Simulation summary

Crystal, System, Theory, Remark, Shift in adsorption energy vs. the clean surface (positive if weaker) [eV]
MoO2Br2 adsorbed on Mo(321) with an Si precoverage of 5.4 nm⁻², in-plane cell area 1.11 nm², r²SCAN+rVV10//rev-vdW-DF2, the same calculation in rev-vdW-DF2 missed its lab check on clean surfaces; it may split as it lands; an adsorbed state may be short-lived, 2.62